crystal & space group & system & functional & remark & result \\
\hline
5-layer stack of H-MoTe2 in AbA BcB CaC BcB CaC stacking & - & stacking listed bottom to top, anions in uppercase & optB86b-vdW & not checked against measurements; sensitive to the choice of valence shells & spacing between the facing atomic planes of layers 1 and 2 (from the bottom) 3.444 Å; spacing between the facing atomic planes of layers 2 and 3 (from the bottom) 3.446 Å; spacing between the facing atomic planes of layers 3 and 4 (from the bottom) 3.450 Å; spacing between the facing atomic planes of layers 4 and 5 (from the bottom) 3.449 Å \\
gaseous Zr(CH2Ph)Cl3 & - & name: (benzyl)trichlorozirconium & binary-encounter-Bethe (BEB) theory on G0W0 levels//ωB97X-D3(BJ) & not checked against measurements & electron-impact ionization rate coefficient (Maxwellian electrons, kT = 2 eV) 8.7e-16 m³/s; electron-impact ionization rate coefficient (Maxwellian electrons, kT = 3 eV) 7e-15 m³/s; electron-impact ionization rate coefficient (Maxwellian electrons, kT = 5 eV) 4.5e-14 m³/s; electron-impact ionization rate coefficient (Maxwellian electrons, kT = 10 eV) 2.3e-13 m³/s \\
a shorted capacitor of polar (Pca21) Hf0.5Zr0.5O2 (001) between N-ended TiN(111) electrodes & - & 8 cation planes thick, ordered alloy, rock-salt TiN strained to fit the film, abrupt single-domain model, polarization counted from cubic fluorite, with 1 O added for each outermost cation at its top interface, polarized away from the top interface, planes counted from the interface that the polarization points away from & r2SCAN+rVV10 & not checked against measurements; an electrode reconstructed & out-of-plane polar cation-anion offset in cation plane 1 0.45 Å; out-of-plane polar cation-anion offset in cation plane 2 0.30 Å; out-of-plane polar cation-anion offset in cation plane 3 0.31 Å; out-of-plane polar cation-anion offset in cation plane 4 0.31 Å; out-of-plane polar cation-anion offset in cation plane 5 0.32 Å; out-of-plane polar cation-anion offset in cation plane 6 0.33 Å \\
monoclinic HfO2 & P21/c & Sc on Hf's site next to Sn on Hf's site, charge 0, spin 1/2, about C1 symmetry, nucleus: Hf with 7 O at 2.04 to 2.23 Å, 2.23 Å from the atom with the most spin & PBEsol on HSE06 geometries & - & net spin on the atom (in its Voronoi cell) -0.009 electrons \\
amorphous Ta2O5 & - & reaction Ta-O + H2S → Ta-SH + H-O of one molecule with one Ta-O bond, mean over 2 typical bonds & rev-vdW-DF2 on r2SCAN+rVV10 geometries & barely checked against measurements; a learned potential made the glass; probably about 0.2 eV too low, to judge by coupled cluster on molecules; the search is unsure in glasses with a metal; many such bonds gave no path; the molecule may have easier ways to react; at some sites the attacked bond doesn't fully break & transition-state energy (relative to the free gas and the empty glass) 2.41 eV \\
slab model of the monoclinic Hf0.5Zr0.5O2 (001) surface (P21/c, free-standing, 6 cation layers) & - & Hf and Zr in alternate planes, 2×1 cell, bare, doped with 1 N for O and 1 F for O per 53 Å² cell, dopants in the outermost cation layer at the face with the lower vacuum level before doping & LDA on r2SCAN+rVV10 geometries & the same calculation in r2SCAN+rVV10 missed its lab check & segregation energy from the film's middle (negative if favorable) -0.853 eV per N \\
c-BN & - & K(i) center, chemical potentials referenced to the elemental phases & r2SCAN with HSE06 band edges & a lower state may be missing; not converged with the cell's size; not checked against measurements & formation energy with Fermi level in mid gap 23.07 eV; most stable charge with Fermi level in mid gap 1 e \\
cubic Rh & Fm-3m & interstitial C paired with Ti substituting for Rh, supercell size: 108 sites & PBEsol on rescaled r2SCAN geometries & not checked against measurements & binding energy (of the most stable configuration found, positive if they attract) 0.103 eV \\
cubic TeZn & F-43m & As(Zn) center, q = +1, defect density 1×10²⁰ cm⁻³, without phonon-carrier scattering & HSE06 (partly with r2SCAN force constants) + T-matrix and Boltzmann transport & the same calculation in r2SCAN missed its lab check on dopants that give free carriers; from a small supercell, whose images affect the defect strongly & lattice thermal conductivity at 300 K (with only the defect's mass change) 17.9 W/(m K) \\
bare monoclinic ZrO2(-111) & - & surface Zr atom (bonded to 6 O, and to Se of the adsorbate; 0.8 Å below the adsorbate-free surface's top heavy atom; one of 2 alike) beside reacted H2Se (split into HSe (on Zr) and H (on O)), coverage 0.75 per nm² & HSE06 ΔSCF on r2SCAN+rVV10 geometries & its lab check passed, but had no case like this; other products may be lower; less sure for a transition metal in a compound & core-level Zr 3d5/2 binding-energy shift (relative to the substrate's own line) -0.26 eV \\
tetragonal N3Nb4 & I4/mmm & O(i) center, ground-state site, O source: H2O, by-product: H2 & RPBE on rescaled r2SCAN geometries & not checked against measurements; the lowest interstitial has a host atom off its site, which may take a high barrier to reach; in the undisturbed crystal it would dissolve less, bind to vacancies more strongly and perhaps move faster & solution energy (without zero-point energy) 0.37 eV; solution energy (with zero-point energy from r2SCAN) 0.15 eV \\
gas-phase dissociative electron attachment e⁻ + GeMe3(iPr) → GeMe2(iPr) + CH3⁻ & - & - & CCSD(T)//ωB97X-D3(BJ) & not checked against measurements & thermochemical threshold energy at 0 K 3.42 eV \\
V_O in amorphous In-Ga-Zn-O (In:Ga:Zn = 2:1:2 at. ratio) & - & electron chemical potential at the CBM, 27 sampled sites that can bind excess electrons & HSE06 (relaxed in HSE06) & a learned potential made the glass; not checked against measurements & share of sites whose stable charge is 0 19 % \\
the reaction MoOCl4* → MoCl4* + O* on Si-terminated Mo3Si(110) precovered with 5.2 I per nm² & - & 1.35 nm² cell & harmonic transition-state theory on r2SCAN+rVV10//rev-vdW-DF2 & the same calculation in rev-vdW-DF2 missed its lab check on clean surfaces' barriers; the layer rearranges into a higher form than its reference, and a lower one may exist; may be too fast, as any rise to the separated fragments isn't counted & log10 of the forward rate constant in s⁻¹ (200 °C) -4.5; log10 of the forward rate constant in s⁻¹ (300 °C) -1.6; log10 of the forward rate constant in s⁻¹ (400 °C) 0.4; log10 of the reaction probability per collision from the gas (300 °C, if the layer doesn't block it) 0.0 \\
hydroxylated bixbyite In2O3(111) surface with 3.4 bridging OH groups per nm² & - & surface In atom (bonded to 5 O; 1.5 Å below the adsorbate-free surface's top heavy atom) beside the adsorbed product of the step O-GaEt2* + H2O → O-GaEt(OH)* + C2H6 (earlier: GaEt3 binds at O-H and loses Et as C2H6), 0.56 nm⁻² coverage & HSE06 ΔSCF on r2SCAN+rVV10 geometries & its lab check passed, but had no case like this; the product may have lower forms & core-level In 3d5/2 binding-energy shift (relative to the substrate's own line) 0.56 eV \\
the reaction (CH3)2NNH2* → CH3N(CH2)NH2* + H* on Mo(110) precovered with 2.9 (CH3)3CN per nm² & - & 1.75 nm² cell & rev-vdW-DF2 & this method missed its lab check on clean surfaces' barriers & activation barrier from the adsorbed reactant 0.40 eV \\